Simulation summary

formula, symmetry, theory, rigidity modulus [GPa], modulus of elasticity [GPa]
K2Hg3Ge2Te8, C2, r2SCAN+rVV10, 7, 18